Within r2SCAN+rVV10, a SrTiO3-based perovskite alloy with 1 Mg on the Ti sublattice and 2 La on the Sr sublattice per 8 formula units (lowest arrangement found, stress-free, space group P1) (remark: not checked against measurements) is found to have an average Mg–ligand bond length of 2.029 Å, a minimum bond length around Mg of 2.022 Å, an effective CN of Mg atoms of 6, a maximum deviation of magnesium from its ideal crystallographic position of 0.03 Å and a maximum deviation of oxygen from its ideal crystallographic position of 0.34 Å.
MgO in the B1 (NaCl) phase ((001) film clamped to the lattice of VN, space group I4/mmm) was studied in r2SCAN+rVV10 (remark: not checked against measurements), where its average Mg–ligand bond length equals 2.069 Å, its minimum bond length around Mg equals 2.048 Å, its effective CN of Mg atoms equals 5.9, its maximum deviation of magnesium from its ideal crystallographic position equals 0.00 Å and its maximum deviation of oxygen from its ideal crystallographic position equals 0.00 Å.
Within r2SCAN+rVV10, rock-salt MgO with 1 Be for Mg in 16 formula units ((111) film clamped to the lattice of NbN, space group Cm) (remark: not checked against measurements) is found to have an average Mg–ligand bond length of 2.146 Å, a minimum bond length around Mg of 2.028 Å, an effective CN of Mg atoms of 5.8, a maximum deviation of magnesium from its ideal crystallographic position of 0.14 Å, an average Be–ligand bond length of 1.628 Å and a minimum bond length around Be of 1.611 Å.